Calculated properties

a 3-atom Pd cluster on hydroxylated monoclinic HfO2(-111), with 2.3 terminal OH and 2.3 bridging OH per nm², lowest heaped or upright form
functional: r2SCAN+rVV10
r_min(Pd-Pd) within the cluster: 2.45 Å
shortest adsorbate–O(surface) distance: 2.15 Å
net atomic charge summed over the cluster, Bader method: -0.01 e
Hirshfeld net spin population N↑ − N↓ of the cluster: 0.0 Bohr magnetons
cluster adhesion energy referenced to the unrelaxed gas-phase cluster in its supported shape (positive means bound): 3.31 eV

supported Pd_3 cluster on the θ-TaN(0001) surface with a complete NH layer in the next N positions, most stable horizontal arrangement
functional: DFT-PBEsol
remark: an idealized termination; the flat form isn't level
r_min(Pd-Pd) within the cluster: 2.57 Å
shortest adsorbate–H(surface) distance: 1.92 Å
net atomic charge summed over the cluster, Bader method: -0.04 e
Hirshfeld net spin population N↑ − N↓ of the cluster: 0.0 Bohr magnetons
cluster adhesion energy referenced to the unrelaxed gas-phase cluster in its supported shape (positive means bound): 2.83 eV